Sc5O7 in C2/m, (10-1) surface by r2SCAN => work function 2.24 eV